Ca₂Rh₃P (space group R3̄m, rhombohedral), neutral Rh-site vacancy, 24-site supercell, all Δμ = 0 relative to the elemental phases by r²SCAN → defect formation enthalpy ΔH_f 1.3 eV